Computed values

Task: estimate the PBEsol+SOC result for the (001) surface plane of TiVO4 (space group C2/m, monoclinic) (6.2 Å thin film) (remark: doubtful: it includes the strain energy of another functional's geometry).
Answer: surface energy 0.7 J/m2

Task: estimate the r2SCAN+D3(BJ) result for the (100) surface plane of YGeS (space group P4/nmm, tetragonal) (11.2 Å thin film).
Answer: surface energy 1.4 J/m2

Q: What does vdW-DF3-opt2 give for the (100) surface of Zr2NiCu (space group P21/m) (9.9 Å film) (remark: doubtful: it includes the strain energy of another functional's geometry)?
A: The surface energy is 2.2 J/m2.

Q: What does MACE-MPA-0 (machine-learned potential) give for the (100) surface of SrZnRhSn2 (space group P4/nmm) (9.1 Å film)?
A: The surface energy is 0.7 J/m2.

Q: What does SOGGA give for the (001) surface plane of RuP3 (space group P-1, triclinic) (18.1 Å thin film) (remark: doubtful: it includes the strain energy of another functional's geometry)?
A: The surface energy is 2.0 J/m2.

Q: What does SevenNet-0 (machine-learned potential) give for the (101) surface plane of CaCu8As4 (space group I4/m, tetragonal) (10.7 Å thin film)?
A: The surface energy is 0.7 J/m2.

Task: estimate the MEAM (force field) result for the (110) surface plane of CoPt2 (space group I41/amd, tetragonal) (5.4 Å thin film).
Answer: surface energy 2.2 J/m2

Task: estimate the r2SCAN+rVV10 result for the (110) surface of TiTaFeCo (space group F-43m) (6.3 Å film) (remark: doubtful).
Answer: surface energy 2.8 J/m2

Q: What does r²SCAN give for the (001) surface of ZrGe (space group Pnma) (10.7 Å film)?
A: The surface energy is 1.4 J/m2.

Q: What does r²SCAN give for the (110) surface plane of Pd3Te2 (space group Cmcm, orthorhombic) (11.1 Å thin film)?
A: The surface energy is 0.7 J/m2.

Q: What does r²SCAN give for the (010) surface plane of Bi3AsSe2 (space group C2/c, monoclinic) (13.8 Å thin film)?
A: The surface energy is 0.2 J/m2.

Q: What does MACE-MPA-0 (machine-learned potential) give for the (001) surface plane of BaPd8P2 (space group C2/m, monoclinic) (15.0 Å thin film)?
A: The surface energy is 1.1 J/m2.

Q: What does PBEsol give for the (10-10) surface plane of ordered Ta1.5Nb1.5Pt (space group R32, rhombohedral) (4.2 Å thin film)?
A: The surface energy is 2.8 J/m2.

Q: What does PET-OMat-S (machine-learned potential) give for the (001) surface plane of VPt5Ni6 (space group Immm, orthorhombic) (5.6 Å thin film)?
A: The surface energy is 2.0 J/m2.

Task: estimate the SCAN+rVV10 result for the (100) surface plane of AgZnPO4 (space group I-4, tetragonal) (5.1 Å thin film) (remark: doubtful: it includes the strain energy of another functional's geometry).
Answer: surface energy 0.7 J/m2

Q: What does PET-MAD-S 1.6 (machine-learned potential) give for the (101) surface plane of NaPoSe2 (space group I41/amd, tetragonal) (16.0 Å thin film)?
A: The surface energy is 0.2 J/m2.